DFT results

r2SCAN+D3(BJ) predicts that Bi$_4$InSe$_7$ in P$\bar{3}$m1, no. 164 ((0001)-plane biaxial strain: +1%) (remark: doubtful: the average over energy may be far from the value at the Fermi level itself, and can even change the other way) has a density of states within about 0.4 eV of the Fermi level of 0.241 states/eV per atom.
GGA-PBEsol predicts that ordered Sr$_{0.75}$Ca$_{0.25}$Ag$_2$ in C2, no. 5 (under 0.5 GPa pressure) has a density of states within about 0.4 eV of the Fermi level of 0.388 states/eV per atom.
vdW-DF-cx gives HgSn$_5$Se$_6$ in C2/m, no. 12 a density of states within about 0.4 eV of the Fermi level of 0.243 states/eV per atom.
r²SCAN predicts that TiMnAgSe$_4$ in C2/m, no. 12 (same cell size and shape as AgMnTiS$_4$) has a density of states within about 0.4 eV of the Fermi level of 0.338 states/eV per atom and a largest spin moment on one atom of 3.648 μB.
r2SCAN+SOC predicts that NbWMn4 in P-3m1 (+3% biaxial strain in the (0001) plane) (remark: doubtful: the average over energy may be far from the value at the Fermi level itself, and can even change the other way) has a density of states within about 0.4 eV of the Fermi level of 1.351 states/eV per atom.
optPBE-vdW gives FeAu4PdSb in P4/mmm (remark: not the ground state) a density of states within about 0.4 eV of the Fermi level of 0.766 states/eV per atom and a largest spin moment on one atom of 3.101 μB.
GGA-PBEsol predicts that W$_{12}$MoNb$_2$Ta in Fmmm, no. 69 (under 12 GPa pressure) has a density of states within about 0.4 eV of the Fermi level of 0.425 states/eV per atom.
GGA-PBEsol gives ScTiPbN in P-3m1 (P-3m1 order with 17% unlike pairs) a density of states within about 0.4 eV of the Fermi level of 0.514 states/eV per atom and an energy relative to the P-3m1 order with 0% unlike pairs of 6.644 meV/atom.
vdW-DF-cx predicts that ordered Sr$_2$Zn$_{0.5}$Cd$_{0.5}$ in P4/nmm, no. 129 has a density of states within about 0.4 eV of the Fermi level of 0.764 states/eV per atom.
TM predicts that ordered Ta$_{1.5}$Nb$_{0.5}$Mo in P4/mmm, no. 123 has a density of states within about 0.4 eV of the Fermi level of 0.979 states/eV per atom.
HSE predicts that Sn$_2$Cu$_4$Sr in I4/mcm, no. 140 (+2.4% (001) biaxial strain, out-of-plane dimension fixed) has a density of states within about 0.4 eV of the Fermi level of 0.255 states/eV per atom and a mean in-plane stress, positive in tension of 3.606 GPa.
r²SCAN gives CrCs$_2$ClBr$_5$ in I4mm, no. 107 (in the ferromagnetic phase) a density of states within about 0.4 eV of the Fermi level of 1.053 states/eV per atom, a spin polarisation near the Fermi level of 40.78 % and a largest spin moment on one atom of 2.836 μB.
r2SCAN+rVV10 predicts that Cu$_6$Co$_3$TiZr$_2$ in Fmmm, no. 69 has a density of states within about 0.4 eV of the Fermi level of 0.377 states/eV per atom.
rVV10 gives ZnHg3P8 in C2/m (+0.75% biaxial strain in the (100) plane) (remark: doubtful: a label or description may not fit the structure that was computed) a density of states within about 0.4 eV of the Fermi level of 0.176 states/eV per atom, an energy relative to the unstrained cell of 0.512 meV/atom and a mean in-plane stress, positive in tension of 0.553 GPa.
r²SCAN gives InAl$_2$Fe$_3$Co$_6$ in Immm, no. 71 (-2.25% uniaxial deformation along [100], cell otherwise fixed) a density of states within about 0.4 eV of the Fermi level of 0.444 states/eV per atom, a spin polarisation near the Fermi level of -16.84 %, a largest spin moment on one atom of 2.975 μB, an energy relative to the unstrained cell of 6.756 meV/atom and a uniaxial stress, positive in tension of -8.518 GPa.
r²SCAN gives ordered ScCo$_2$Sn$_{0.5}$Ge$_{0.5}$ in P4/nmm, no. 129 (same cell size and shape as Sc$_2$Ir$_4$SnGe) a density of states within about 0.4 eV of the Fermi level of 0.615 states/eV per atom, a shear modulus (Hill average) of 52.17 GPa, a Young's modulus (Hill average) of 127.6 GPa, an elastic constant C11 of 146.8 GPa, an elastic constant C12 of 70.12 GPa and an elastic constant C13 of 41.22 GPa.
HISS predicts that Ru$_2$USi$_2$ in I4/mmm, no. 139 (remark: not the ground state) has a density of states within about 0.4 eV of the Fermi level of 0.347 states/eV per atom and a largest spin moment on one atom of 1.931 μB. Measurements on it find an ordered moment of 0.03 μB (CeCu2Si2 type, for U).
GGA-PBEsol gives Co3Ru3Al5Ge in Cmm2 a density of states within about 0.4 eV of the Fermi level of 0.531 states/eV per atom.
r²SCAN gives GaSrP$_2$O$_8$ in C2/m, no. 12 a density of states within about 0.4 eV of the Fermi level of 0.629 states/eV per atom.
r2SCAN+rVV10 gives Ge$_3$Sc$_2$Se$_3$Te$_3$ in R3m, no. 160 ((0001)-plane biaxial strain: +2.4%) a density of states within about 0.4 eV of the Fermi level of 0.245 states/eV per atom, an energy relative to the unstrained cell of 8.847 meV/atom and a mean in-plane stress, positive in tension of 2.177 GPa.
r²SCAN predicts that Hf4AlC3 in P63/mmc (+1% biaxial strain in the (11-20) plane) has a density of states within about 0.4 eV of the Fermi level of 0.211 states/eV per atom, an energy relative to the unstrained cell of 3.608 meV/atom and a mean in-plane stress, positive in tension of 3.929 GPa.
DFT-LDA gives ordered SnWS$_{1.5}$Se$_{2.5}$ in P3m1, no. 156 a density of states within about 0.4 eV of the Fermi level of 0.327 states/eV per atom.
WC gives Zr2TiCo2Si3 in Cmc21 (+2% biaxial strain in the (001) plane, other dimensions held) a density of states within about 0.4 eV of the Fermi level of 0.811 states/eV per atom.
TM predicts that Mo$_9$TiHf$_2$ in Immm, no. 71 has a density of states within about 0.4 eV of the Fermi level of 0.683 states/eV per atom.